Calculations on Y on Zn's site in zinc-blende ZnS (F-43m) with HSE yield a d$_{NN}$(Y–S) at q = +1 of 2.54 angstrom and a Δr(Y) from the lattice site, q = +1 of 0.09 angstrom.